Ta4Nb4MnFe in Cmmm, no. 65 was studied in PBEsol+DMFT, where its largest lasting moment of a d shell in the paramagnet equals 0.471 μB, its largest instantaneous moment of a d shell equals 1.881 μB and its mass enhancement of the quasiparticles equals 1.220.

Within PBEsol+DMFT, Rh5Co in P4/mmm, no. 123 (at 6 GPa) is found to have a largest lasting moment of a d shell in the paramagnet of 0.826 μB, a largest instantaneous moment of a d shell of 1.697 μB and a mass enhancement of the quasiparticles of 1.572.